Calculations on the gas-phase protolysis W(NH2)3F3 + NH3 → W(NH2)4F2 + HF with transition-state theory with Eckart tunneling on CCSD(T)//ωB97X-D3(BJ) (remark: the same calculation in ωB97M-V missed its lab check on rates; its basis overbinds saddles with such heavy atoms, so the barrier is probably too low) yield a log₁₀[k∞(100 °C)/(cm³ molec⁻¹ s⁻¹)] of -26.3, a log₁₀[k∞(200 °C)/(cm³ molec⁻¹ s⁻¹)] of -23.6, a log₁₀[k∞(300 °C)/(cm³ molec⁻¹ s⁻¹)] of -21.9 and a log₁₀[k∞(400 °C)/(cm³ molec⁻¹ s⁻¹)] of -20.6.

Calculations on the reaction O-GaCl2* + Sb(SiMe3)3 → O-GaCl(Sb(SiMe3)2)* + SiMe3Cl (ligand swap with a co-reactant; following O-H* + GaCl3 → O-GaCl2* + HCl; the grafted Ga is bonded to one O and one OH of the surface) on α-cristobalite SiO2(101) with 4.9 single silanols per nm² (1.63 nm² cell) with RPBE//r2SCAN+rVV10 (remark: not checked against measurements) yield an energy barrier measured from the adsorbed state of 1.39 eV, an ETS relative to separated reactants of 1.14 eV and a reverse activation barrier measured from the adsorbed final state of 0.93 eV.

With r2SCAN+rVV10, we obtain for the ligand transfer F* + B(CH3)3 → CH3* + BF(CH3)2, which hands CH3 to a top Al atom (originally bonded to 4 F and 2 O) on amorphous AlOF (1.39 nm² cell) (remark: one site of one small amorphous model; the starting site has a lower form) a Bader charge of the reacting Al at the TS of 2.57 e, a Bader charge of the reacting F at the TS of -0.88 e, a Bader charge of the reacting B at the TS of 2.04 e and a Bader charge of the reacting C at the TS of -0.69 e.

Calculations on a regular O atom near the interface of amorphous SiO2 on rutile SnO2(101) (5.8 Å into the amorphous SiO2 from interface 1, total charge +1, reaction: O-H → H on another O, sought towards the channel's middle) with r2SCAN (remark: one path at one site in one model; not checked against measurements) yield an activation barrier in the forward direction of 0.55 eV, an activation energy for the reverse reaction, Ea,r of 1.05 eV and a reaction energy, ΔE of -0.50 eV.